Computed values

Ru(Me-amd)(CO) adsorbed on Ru(10-15) (Me-amd: N,N'-dimethylacetamidinate) was studied in rev-vdW-DF2, where its length of the Ru–C bond in the adsorbed state equals 2.03 Å and its length of the C–O bond in the adsorbed state equals 1.19 Å. Within LAK on r2SCAN geometries, Ge-doped InGaZnO4 (R3m, 11.1% of In sites substituted, 1.4×10²¹ cm⁻³) (crystal with separate Ga and Zn layers, neutral dopants in a periodic supercell, undoped r2SCAN lattice parameters, without SOC) (remark: not checked against measurements) is found to have a ratio of doped to pristine band group velocity at the Fermi level, with supercell folding corrected for of 0.99, a Bloch spectral weight of the unfolded band at the Fermi level E_F of 96 %, a Ge-derived fraction of the band at the Fermi level E_F of 3.9 % and a percentage contribution of the replaced atom to the undoped band at the Fermi level of 2.9 %.